We ran r2SCAN-D4//rev-vdW-DF2 on gaseous Zn2Cl4 in the saturated vapor over solid ZnCl2 (framework structure, space group Pna21, 4 formula units per primitive cell) (remark: the same calculation in rev-vdW-DF2 missed its lab check on differences between like compounds; melting and decomposition are ignored) and found that its gas-phase mole fraction at the 1 Torr saturation temperature is 0.019. We ran HSE on the Cu(Zr) defect in monoclinic zirconium(IV) oxide (charge +2, spin 3/2, about C1 symmetry, nucleus: O with 3 Zr at 2.08 to 2.18 Å and 1 O at 2.28 Å, 4.97 Å from the atom with the most spin) (remark: a lower, rearranged state exists; the ground state is unsure) and found that its site-projected net spin of p character (PAW sphere) is 0.216 electrons. We ran RPBE//rev-vdW-DF2 on CoCl* → Co* + Cl* on Co(0001) (remark: this method puts whole depositions too far uphill) and found that its ΔE_rxn (species adsorbed separately) is 0.21 eV. When the reaction Hf(NMe2)4 → C8H23HfN4* + H* (by C-H scission; Hf(NMe2)4 = tetrakis(dimethylamido)hafnium) at a full inhibitor layer of hexafluoroacetylacetone (enol) (bound by Hhfac → C5HO2F6* + ½ H2; 2.5 per nm²), less one molecule per cell, on clean ruthenium (0001) surface (simulation cell cross-section 1.57 nm²) is calculated with r2SCAN+rVV10 (remark: not checked against measurements), the TS energy relative to separated reactants is -1.54 eV, the barrier height measured from the adsorbed state is 0.18 eV, the change in transition-state energy due to the inhibitor (inhibited − uninhibited, most favorable site on each) is 2.03 eV and the final-state energy with products adsorbed, relative to reactants at infinite separation is -1.95 eV. We ran transition-state theory on r2SCAN+rVV10 on the reaction Si2H6(g) → SiH3* + SiH3* (dissociative adsorption) at the two atoms of one dimer (bare Si and bare Si) on Si(001)-(2×1):H with one As atom in the nearest like top-layer position not directly bonded to the reaction site, which is itself not part of the H coverage (no H bonded to As, surface unit cell of 2.36 nm²) (remark: this method missed its lab check on barriers) and found that its log10 k_ads→TS (k in s⁻¹) at 800 °C is 10.5 and its log10 k_ads→TS (k in s⁻¹) at 1000 °C is 10.9. When an O atom (of a hydroxyl; neighbours Zn at 1.97 Å (which has 4 O), In at 2.23 Å (6 O), In at 2.30 Å (5 O); H at 0.987 Å; 0.99 Å from the defect) at interstitial H (charge -1; as a hydroxyl; nearest metals Zn at 2.5 Å, Ga at 2.8 Å, In at 2.8 Å, In at 3.0 Å and In at 3.0 Å) in a-In–Ga–Zn–O with cation ratio In:Ga:Zn = 2:1:1 is calculated with r²SCAN (remark: not checked against measurements; a learned potential made the glass; it may ionize in a larger cell; metals trap two of the electrons, and in HSE06 such forms are almost never as stable as charge +1; without the cell's charged background, about 0.2 eV higher per unit of positive charge; with the core hole its sign may differ), the initial-state O 1s core-level shift (CLS) from the mean O binding energy in the defect-free film is 0.22 eV and the O 1s binding energy shift without final-state effects, relative to the same atom in the absence of the defect is 0.03 eV. We ran HSE06 + Boltzmann transport with a constant relaxation time on bcc elemental lithium (structure optimized with r2SCAN) (remark: the same calculation in r2SCAN missed its lab check on Hall coefficients for a constant mean free path) and found that its initial slope dρ_H/dB of the ordinary Hall resistivity at 295 K (negative if electron-like) is -1.27 ×10⁻¹⁰ m³/C. We ran r²SCAN on an O atom (bonded to 1 In, 1 Ga and 1 Zn; 3.99 Å from the defect) at an O vacancy (charge 0; the missing O was bonded to 1 In, 1 Ga and 1 Zn; nearest metals Ga at 1.5 Å, Zn at 1.7 Å, In at 2.3 Å, Zn at 3.0 Å and Zn at 3.2 Å) in amorphous InGaZnO4 of low density (5.24 g/cm³) (remark: such values missed their lab check; a learned potential made the glass; the structure isn't a minimum in HSE06) and found that its electric quadrupole coupling constant C_Q of the O-17 nucleus is 3.74 MHz and its electric-field-gradient (EFG) asymmetry η is 0.70. We ran rev-vdW-DF2 on SiClF3(ads) → SiClF2(ads) + F(ads) on Si-terminated RhSi(011) (MnP type, axes b < a < c) (remark: not checked against measurements) and found that its ΔE_rxn (species adsorbed separately) is -1.14 eV. When the band of the symmetric N-H stretch of NH2 bonded to Mo (one mode per cell) at the reacting site after the step O-MoCl4* + NH3 → O-MoCl3(NH2)* + HCl (earlier: MoCl5 binds at O-H and loses Cl as HCl) on Q³ α-cristobalite SiO2(101) surface (4.9 SiOH nm⁻²) (supercell cross-section 1.6 nm²) is calculated with rev-vdW-DF2 (remark: not checked against measurements; the product may have lower forms), the IR intensity per cell from the dynamic dipole normal to the surface is 0.1 km/mol. When the reaction SiHCl3(g) → SiHCl2* + Cl* (dissociative adsorption) at neighbouring atoms of two dimers in one row (bare Ge and bare Ge) on otherwise H-terminated Si(001)-(2×1) (periodic surface cell, 2.36 nm²) is calculated with rev-vdW-DF2//r2SCAN+rVV10 (remark: not checked against measurements), the E_ads of the unreacted molecule (negative = bound) is -0.41 eV and the reaction energy from separated reactants to product is -1.87 eV. We ran PBE0-D3(BJ) on the gas-phase reaction Y(OH)3 → Y(OH)2 + OH and found that its reactant Y-O distance to the leaving group is 2.023 Å, its total WMBO to the leaving ligand is 0.91, its relaxed force constant of the bond that breaks is 301 N/m, its net charge on the dissociating ligand in the undissociated reactant from Bader analysis is -0.76 e and its electronic dissociation energy with fragments kept at their geometries in the reactant is 510 kJ mol⁻¹.